Na2H4TeO6 (space group C2/c) by r2SCAN+rVV10 -> compression modulus 44 GPa
La5AuTe4 (space group I4/m) by r2SCAN+rVV10 -> ΔH_f -1.6 eV per atom
intermetallic Ag6Zn7(10-17) slab (space group R-3m) by r²SCAN -> electron work function 4.3 eV
Cu2ScTe3 (copper scandium telluride) (space group C2/m) by Boltzmann equation in r2SCAN+rVV10 (remark: without scattering by electrons; metallic, and in good metals electrons carry most of the heat; the lattice part leaves out scattering by electrons, so may be too high) -> highest-to-lowest directional ratio of lattice thermal conductivity κ_l at 300 K obtained by solving the BTE with r2SCAN force constants 2.10, r2SCAN BTE phonon thermal conductivity κ_ph in the direction of poorest heat conduction at 300 K 1.60 W m-1 K-1, average lattice thermal conductivity at 300 K (r2SCAN+rVV10) 2.6 W m-1 K-1
Dy3GaO6 (space group Cmc21) by r2SCAN0, of the electrons alone, at long wavelengths -> refractive index anisotropy (Δn) 0.032, refractive index 1.886
intermetallic Np2NiIr3 (space group R-3m) by r²SCAN -> maximum magnetic moment on an individual atom 3.55 μ_B, saturation magnetisation μ_0M_s 0.82 T, absolute spin polarisation at the Fermi level 33 %, energy advantage of parallel spin alignment over the best alternative arrangement 27 meV per magnetic atom
N2O (space group Pnma) by perturbation theory for the Raman spectrum (r2SCAN, on rev-vdW-DF2's modes) -> fraction of the total integrated Raman intensity in the strongest peak 34 %
BiCuO2 (bismuth copper oxide) (space group P2_1/m) by HSE -> electron complexity factor (HSE06) 1, HSE06 conduction-band effective mass in the light-mass direction 0.36 m0, HSE06 conduction-band effective mass in the heavy-mass direction 0.71 m0, min[E_CB2(k) − E_CB1(k)] for k near the CBM (HSE06) 1.44 eV, assured electron complexity factor (HSE06) 1, assured HSE06 electron DOS effective mass 0.50 m0
Zn4OSe3 (space group P-43m) by a model fitted to full electron-phonon transport (PBEsol, on bands fitted to HSE06's) -> maximum n-type power factor (direction-averaged, from a model fitted to full matrix elements) 6.8 μW/(cm K²)
CaRhIn4 (space group Pmma), (011) surface by r²SCAN -> electron work function 3.1 eV
intermetallic Pt7Au2 (space group P-3m1), NSP calculation by r2SCAN+rVV10 -> V/N 16 Å3/atom
V2SiO5 (space group I4_1/amd) by r²SCAN -> thermal-conductivity-weighted median phonon mean free path at 300 K from r2SCAN BTE calculations 11.9 nm, four-phonon contribution to the total scattering rate of heat-carrying phonons at 300 K (BTE, r2SCAN) 6.9 %